## aqueous [BaCl(OH)(H2O)7], tricapped trigonal prismatic, singlet
B3LYP-D4/C-PCM with 12 explicit outer waters results
remark: a species often fell apart among outer waters
average bond distance r(Ba–Cl): 3.177 Å
mean Ba–O(aqua) distance: 2.875 Å
d_avg(Ba–OH): 3.384 Å
number of hydrogen bonds donated to outer-sphere water molecules: 10
number of hydrogen bonds accepted from outer-sphere water molecules: 7